r2SCAN+rVV10 run on (111) surface of silicon with one H atop every top-layer Si atom, etch step (*Si)3SiF + HF(g) + NH3(g) → (*Si)2SiF2 + *SiH + NH3(g) (HF breaking the Si-Si back bond, with NH3 as the proton's relay), A = 1.15 nm² per surface cell (remark: this method missed its lab check on barriers; a higher saddle may lie on the way; the saddle covers only a later part of the step; the saddle covers only part of the step) finished: activation energy of the reverse reaction, measured from the adsorbed products = 1.40 eV
HSE06-D3(BJ)//r2SCAN+rVV10 run on Si(001)-(2×1):H surface, apart from the reacting sites, reaction SiH3* → SiH* + H2(g) (elimination from an adsorbed fragment; the group's H leaves with one of its own H atoms) at the two atoms of one dimer (Ge-SiH3 and Ge-H), lateral cell area of 2.36 nm² (remark: not checked against measurements; other bonds change too) finished: reverse reaction barrier relative to the adsorbed product state = 0.31 eV
r2SCAN run on near-interface Si dangling bond (back bonds: 2 Si, 1 O) in a HfO2/SiO2/Si(001) stack, 0.5 Å into the Si from interface 4, the lower (001) face of Si against SiO2, total charge 0, reaction: Si-H + H′2 → Si-H′ + HH′ (remark: one path at one site in one model; the same calculation in HSE06 missed its lab check) finished: energy of the transition state relative to the final state = 2.29 eV
ωB97M-V//r2SCAN+rVV10 run on surface-hydroxylated m-HfO2(-111), θ(terminal OH) = 2.3 nm⁻², θ(bridging OH) = 2.3 nm⁻², etch step *Hf + *OH + HF(g) → *Hf-F + H2O(g) (HF turning OH into H2O), A = 1.31 nm² per surface cell (remark: not checked against measurements; a barrierless path may exist; a higher saddle may lie on the way; a lower path may exist; the saddle covers only a later part of the step; the saddle covers only part of the step) finished: activation energy of the reverse reaction, measured from the adsorbed products = 0.08 eV
HSE06-D3(BJ)//r2SCAN+rVV10 run on α-cristobalite SiO2(101) with 4.9 single silanols per nm², reaction O-Zr(NMe2)3* → O-Zr(NMe2)(NMeCH2)* + HNMe2 (hydrogen transfer between ligands; following O-H* + Zr(NMe2)4 → O-Zr(NMe2)3* + HNMe2; the grafted Zr is bonded to one O and one OH of the surface), 1.63 nm² cell (remark: not checked against measurements; a lower path may exist; other bonds change too) finished: reverse reaction barrier relative to the adsorbed product state = 1.03 eV
r2SCAN+rVV10 run on a Si dangling bond (backed by two Ge and one Si) near the interface of HfO2/SiO2 on Si0.75Ge0.25(001) strained to Si, 0.6 Å into the Si0.75Ge0.25 from interface 4, the lower (001) face of Si0.75Ge0.25 against SiO2, total charge 0, reaction: Si• + H2 → Si-H + H (remark: one path at one site in one model; the released atom ends up bonded, not free; an end point may not be fully relaxed; the path dips below its end; the same calculation in HSE06 missed its lab check) finished: energy of the transition state relative to the final state = 0.40 eV, total-energy change from initial to final state = 0.57 eV
HSE06 run on a Si dangling bond (backed by three Si) near the interface of SiO2 on Si0.75Ge0.25(001) strained to Si, 0.8 Å into the Si0.75Ge0.25 from interface 2, total charge +1, reaction: Si-H + H on an anion → bare Si + H2 (remark: one path at one site in one model; the H2 is bound to the site; this method missed its lab check) finished: energy of the transition state relative to the final state = 0.26 eV
r2SCAN+rVV10 run on near-interface oxygen vacancy in a-Al2O3/a-InGa3Zn2O8, 0.3 Å into the amorphous InGa3Zn2O8 from interface 1, total charge 0, reaction: the O vacancy + H2 → 2 H on its cations (remark: one path at one site in one model; the products have a lower arrangement; not checked against measurements) finished: energy of the transition state relative to the final state = 0.74 eV, total-energy change from initial to final state = 0.66 eV
HSE06 run on near-interface O vacancy in interface model 2 of SiO2 on Si(001), 1.4 Å into the amorphous SiO2 from interface 1, total charge 0, reaction: Si-Si + H2O → Si-OH + H-Si (remark: one path at one site in one model; not checked against measurements) finished: energy of the transition state relative to the final state = 2.24 eV
HSE06-D3(BJ)//r2SCAN+rVV10 run on β-Si3N4(0001) with mixed NH2 (6.0 per nm²) and NH (6.0 per nm²) termination, reaction N-H* + N-SiH2Cl* → (N)2SiH2* + HCl (later ligand exchange; following N-H* + SiH2Cl2 → N-SiH2Cl* + HCl; the grafted Si is bonded to one NH of the surface), lateral cell area of 1.50 nm² (remark: r2SCAN+rVV10 missed its lab check on barriers; may be largely strain; other bonds change too) finished: reverse reaction barrier relative to the adsorbed product state = 0.90 eV, overall kinetic barrier for reaction and desorption (largest cumulative climb between any state and a later one) = 1.93 eV
r2SCAN+rVV10 run on Ge(001)-(2×1):H surface, apart from the reacting sites, reaction Si3H8(g) → Si2H5* + SiH3* (dissociative adsorption) at the two atoms of one dimer (bare Ge and bare Ge), lateral cell area of 2.56 nm² (remark: this method missed its lab check on barriers; one fragment hasn't reached its own site; other bonds change too) finished: ΔE‡_rev = 0.25 eV
HISS run on oxygen vacancy near the a-SiO2/a-InGaZnO4 interface (model 2), 1.2 Å into the amorphous InGaZnO4 from interface 1, total charge +1, reaction: H in the O vacancy → the vacancy + H on a nearby anion (remark: one path at one site in one model; the products have a lower arrangement; not checked against measurements) finished: energy of the transition state relative to the final state = 0.77 eV, total-energy change from initial to final state = 0.73 eV
ωB97M-V//r2SCAN+rVV10 run on 4H-SiC(000-1) with bilayer-height steps and H termination away from the reaction site, reaction GeH4(g) → GeH3* + H* (dissociative adsorption) at two neighbouring atoms of a step's edge (bare Si and bare Si), lateral cell area of 2.62 nm² (remark: r2SCAN+rVV10 missed its lab check on barriers; a barrierless path may exist; a spin crossing wasn't calculated; its electronic state is in doubt) finished: ΔE‡_rev = 3.43 eV
HISS run on Si4O5N2 on Si(001), Si dangling bond (backed by three Si, a model of the Pb1 centre) near the interface, 1.0 Å into the Si from interface 2, total charge +1, reaction: Si-H → bare Si + H in a nearby bond (remark: one path at one site in one model; the products have a lower arrangement; the same calculation in HSE06 missed its lab check) finished: energy of the transition state relative to the final state = 0.35 eV